## Cl/Si(100)-(2×1) with Cl-Si-Si-Cl dimers, etch step (*Si)2(*SiCl)SiCl + HF(g) → (*Si)2(*SiCl)SiF + HCl(g) (HF replacing Cl), cell area 1.18 nm²
transition-state theory on HSE06-D3(BJ)//r2SCAN+rVV10 with a ωB97M-V cluster correction results
remark: r2SCAN+rVV10 missed its lab check on barriers
log10 of the rate of passage through the TS in s⁻¹ per free site from the gas-phase reactant at 1 Torr and 25 °C: -14.7
log10 of the rate of passage through the TS in s⁻¹ per free site from the gas-phase reactant at 1 Torr and 250 °C: -7.1
log10 of the rate of passage through the TS in s⁻¹ per free site from the gas-phase reactant at 1 Torr and 600 °C: -3.0
log₁₀[k(25 °C)/s⁻¹] for reaction from the adsorbed complex: -8.4